{"compound": "WZrC2 (11-20) surface", "space_group": "P-6m2", "system": "6.1 Å film", "method": "DFT-PBE", "remark": "doubtful", "DOS near EF (about ±0.2 eV) [states/eV per atom]": 0.385}
{"compound": "CuSe2", "space_group": "Pnnm", "system": "(010) surface, 6.1 Å film", "method": "DFT-r2SCAN", "DOS near EF (about ±0.2 eV) [states/eV per atom]": 0.502}
{"compound": "AlSb (100) surface", "space_group": "I-4m2", "system": "8.2 Å film", "method": "PW91", "DOS near EF (about ±0.2 eV) [states/eV per atom]": 0.476}
{"compound": "TiSSe", "space_group": "P63mc", "method": "PBE+D3(BJ)", "remark": "doubtful", "DOS near EF (about ±0.2 eV) [states/eV per atom]": 0.234}
{"compound": "hexagonal NiSe (10-10) surface", "system": "9.5 Å film", "method": "DFT-r2SCAN", "DOS near EF (about ±0.2 eV) [states/eV per atom]": 0.596}
{"compound": "Ru2Cu3Al5", "space_group": "C2/m", "system": "(110) surface, 7.9 Å film", "method": "DFT-r2SCAN", "DOS near EF (about ±0.2 eV) [states/eV per atom]": 0.335}
{"compound": "Sn2Cd2Ni3 (110) surface", "space_group": "C2/m", "system": "8.0 Å film", "method": "DFT-PBEsol", "DOS near EF (about ±0.2 eV) [states/eV per atom]": 0.666}
{"compound": "fluorite-type CoSi2", "space_group": "Fm-3m", "system": "(110) surface, 5.6 Å film", "method": "DFT-PBE", "DOS near EF (about ±0.2 eV) [states/eV per atom]": 0.497}